First-principles data

formula  symmetry  system  theory  remark  total reaction energy per atom removed [eV]
periodic bulk crystal of Ga2O3  C2/m  etch reaction 1/2 Ga2O3(s) + 3 iPrOH(g) → Ga(OiPr)3(g) + 1.5 H2O(g)  HSE06-D3(BJ)//r2SCAN+rVV10  only r2SCAN+rVV10 has a lab check's verdict  1.87
CdF2 (111)  -  reaction Cd* + 2 F* + 2 Ga(NMe2)3(g) → Cd vacancy + Cd(NMe2)2(g) + 2 GaF(NMe2)2(g) at a top Cd atom (originally bonded to 7 F), 1.50 nm² cell  r2SCAN+rVV10  this method missed its lab check on which materials etch  4.64
periodic bulk crystal of ScF3  Pm-3m  etch reaction ScF3(s) + Hacnac(g) → ScF2(acnac)(g) + HF(g) (acnac = 4-iminopent-2-en-2-olate)  HSE06-D3(BJ)//r2SCAN+rVV10  only r2SCAN+rVV10 has a lab check's verdict  3.05
GaF3 (01-12) facet at its site of sixfold coordination  -  reaction Ga* + 3 F* + 2 HNMe2(g) → Ga vacancy + GaF(NMe2)2(g) + 2 HF(g) at a top Ga atom (originally bonded to 6 F), 2.01 nm² cell  r2SCAN+rVV10  this method missed its lab check on which materials etch  5.44
bulk LaCl3  P63/m  etch reaction LaCl3(s) + Hdmae(g) → LaCl2(dmae)(g) + HCl(g) (dmae = 2-dimethylaminoethoxide)  HSE06-D3(BJ)//r2SCAN+rVV10  only r2SCAN+rVV10 has a lab check's verdict  3.35
BaF2 (111)  -  reaction Ba* + 2 F* + SiH4(g) → Ba vacancy + BaHF(g) + SiH3F(g) at a top Ba atom (originally bonded to 7 F), 1.48 nm² cell  ωB97M-V//r2SCAN+rVV10  r2SCAN+rVV10 missed its lab check on which materials etch  7.36
amorphous SiO2 with 1.4 free OH per nm²  -  reaction Si* + 4 CF3COOH(g) → Si vacancy holding 4 H + Si(CF3COO)4(g) at a top Si atom (originally bonded to 4 O), 1.45 nm² cell  ωB97M-V//r2SCAN+rVV10  r2SCAN+rVV10 missed its lab check on which materials etch; a state may be metastable; another Si also takes a fifth neighbour, which the equation doesn't show; one patch of a glass that a learned potential made; the site is in a strained three-membered ring; the surface is metastable, as it has a lower form  -1.46
YF3(010) with an extra YF3 formula unit  -  reaction Y* + 3 F* + 2 Hhfac(g) → YF(hfac)2(g) + 2 HF(g) at the added Y atom (originally bonded to 6 F), 1.66 nm² cell  HSE06-D3(BJ)//r2SCAN+rVV10  r2SCAN+rVV10 missed its lab check on which materials etch  1.91